Formula; Case; Theory; Remark; Result
gaseous Hguan; name: N,N'-diisopropyl-N'',N''-dimethylguanidine; binary-encounter-Bethe (BEB) theory on G0W0 levels//ωB97X-D3(BJ); not checked against measurements; electron energy at the peak of the ionization cross section 74 eV
a shorted capacitor of wurtzite Al0.67Sc0.33N (0001) on Pt(111) and under Ti(0001); 8 cation planes thick, ordered alloy with zigzag chains of the rarer cation, fcc Pt and hcp Ti strained to fit the film, single domain, polarized away from the top interface; r2SCAN+rVV10; "the same calculation in HSE06 missed its lab check; an electrode reconstructed; an interface reacted"; "electron barrier (interface that the polarization points away from) 1.09 eV; electron barrier (interface that the polarization points toward) 2.28 eV; hole barrier (interface that the polarization points away from) 2.40 eV; hole barrier (interface that the polarization points toward) 1.21 eV"
aminated monoclinic HfO₂(001) (bridging NH₂: 3.8 nm⁻², bridging OH: 3.8 nm⁻²); "Cl atom (bonded to Cl; accepting an H bond from N) of intact adsorbed Cl2, coverage = 0.95/nm2"; r2SCAN+rVV10; "the surface is metastable, as it has a lower form; at best metastable, as a reacted form is lower; a bond of the surface opens"; "bond length Cl-Cl 2.32 Å; hydrogen-bond length from H to its acceptor (accepted from N) 2.58 Å; height above the adsorbate-free surface's top heavy atom 2.0 Å"
clean β-Mo₂N (001) surface; ordered monolayer of the amine C8H19N (R-NH2 → RNH2*, R = octyl), molecular coverage 3.69 nm⁻², 2 per periodic cell; optB88-vdW on rev-vdW-DF2 geometries; "this kind of calculation missed its lab check; r2SCAN+rVV10's magnetism here may be an artefact; such changes were mostly too negative; noisy by about 0.05 eV"; change in work function on coating -2.13 eV